First-principles data

HSE gives an As dangling bond (backed by one As, one Ga and one In) with added Cl near the interface of Al2O3 on As-terminated In0.5Ga0.5As(001) (In0.5Ga0.5As side of interface 2 with Al2O3 (lower In0.5Ga0.5As(001) face, As-terminated), distance 1.3 Å) (remark: one site in one model; the passivant also bonds to other atoms; this method missed its lab check) an isotropic HFCC (75As) of the atom with the largest spin population, charge state +1 of 74.8 MHz.